Q: What does r²SCAN+rVV10 give for rocksalt barium monoxide (space group #225)?
A: The E$_{surf}$ of the energetically most favourable (111) termination is 0.977 J/m^2.

Q: What does r²SCAN+rVV10 give for Bi2Ir2O7 (space group Fd-3m) (face: (1 1 1))?
A: The E$_{surf}$ of the energetically most favourable (111) termination is 1.06 J/m^2.

Task: estimate the DFT-r2SCAN result for GaZr$_{3}$ (space group #221) (face: (1 1 1)).
Answer: E$_{surf}$ of the energetically most favourable (111) termination 1.76 J/m^2 and WF of the (111) termination with the lowest surface energy 4.06 eV